DFT results

r2SCAN+rVV10 gives a surface Cu atom (bonded to 8 Cu, and to N of the adsorbate; 0.1 Å above the adsorbate-free surface's top heavy atom; one of 2 alike) beside intact adsorbed NH2 on bare Cu(100) (coverage 0.99 per nm²) a shortest Cu–Cu bond of 2.48 angstrom, a longest Cu–Cu bond length of 2.64 angstrom and a surface–adsorbate Cu–N bond length of 1.94 angstrom.